DFT results

1. GeN4Si2 (Imma), C_{N} center (next to 1 Ge and 3 Si), 1/16 substitution: GGA-PBE substitution energy 3.44 eV